PBE+D3 run on monoclinic In3AlN4 (Pm), (100) in-plane biaxial strain of +1.5%, no out-of-plane cell relaxation finished: hole effective mass (harmonic mean over directions) = 0.187 m_0
r²SCAN run on orthorhombic ZrTiO4 (Pmn21), (001) in-plane biaxial strain of +2% (remark: doubtful) finished: hole effective mass (harmonic mean over directions) = 2.598 m_0
PBE+D3(BJ) run on monoclinic Hf3S4Se2 (Cm), (010) in-plane biaxial strain of +0.5% finished: hole effective mass (harmonic mean over directions) = 0.302 m_0, elastic strain energy = 0.259 meV per atom, ⟨σ∥⟩ (tension positive) = 0.460 GPa
GGA-PBEsol run on trigonal Cu2GaInO4 (P-3m1) (remark: doubtful) finished: hole effective mass (harmonic mean over directions) = 2.894 m_0
GGA-PBEsol run on trigonal GaAl2As3 (P3m1) finished: hole effective mass (harmonic mean over directions) = 0.185 m_0
GGA-PBEsol run on Ba3HfTi2O9 (Amm2) (remark: doubtful) finished: hole effective mass (harmonic mean over directions) = 1.387 m_0
PBE+D3(BJ) run on triclinic SiGe3N4O2 (P1), uniaxial strain ε = -0.8% along [010] (remark: doubtful) finished: hole effective mass (harmonic mean over directions) = 2.674 m_0
GGA-PBE run on trigonal CaGaGeH (P3m1), (0001) in-plane biaxial strain of -1% finished: hole effective mass (harmonic mean over directions) = 0.114 m_0, elastic strain energy = 1.926 meV per atom, ⟨σ∥⟩ (tension positive) = -1.679 GPa
WC run on tetragonal ZrSiO4 (I41/amd), uniaxial strain ε = +0.75% along [001] (remark: doubtful: the differences between the cells may be largely numerical noise or rounding) finished: hole effective mass (harmonic mean over directions) = 2.132 m_0
GGA-PBEsol run on rutile TiO2 (P42/mnm) finished: hole effective mass (harmonic mean over directions) = 2.898 m_0, Voigt–Reuss–Hill shear modulus = 112.1 GPa, modulus of elasticity (Hill average) = 288.9 GPa, c11 = 278.0 GPa, c12 = 195.5 GPa; vs experiment: shear modulus 111.5 GPa (polycrystal, 298 K, density 4250 kg/m3, read from graph), Young's modulus 273 GPa (density 4200 kg/m3, read from graph), C11 271.43 GPa (rutile, single crystal, 298 K), C12 176 GPa (rutile, single crystal, 293 K); TiO2 (anatase, I41/amd): hole mass 0.8 m_e
GGA-PBE run on cubic Cu2O (Pn-3m) finished: hole effective mass (harmonic mean over directions) = 0.343 m_0; vs experiment: hole mass 0.7 m_e
GGA-PBE run on tetragonal HfWO5 (I4mm) (remark: doubtful) finished: hole effective mass (harmonic mean over directions) = 1.663 m_0
GGA-PBE run on LiAgP2S6 (C2), -1% biaxial strain in the (010) plane (remark: doubtful) finished: hole effective mass (harmonic mean over directions) = 0.989 m_0
GGA-PBEsol run on trigonal Pb2GeS2Se (P3m1) finished: hole effective mass (harmonic mean over directions) = 0.179 m_0
GGA-PBEsol run on monoclinic Cd2Zn8S8TeSe (Pm), uniaxial strain ε = -1.5% along [100] finished: hole effective mass (harmonic mean over directions) = 0.323 m_0, elastic strain energy = 1.196 meV per atom, tension-positive uniaxial stress = -1.114 GPa
revTPSS run on rhombohedral InBr3 (R-3c) finished: hole effective mass (harmonic mean over directions) = 0.689 m_0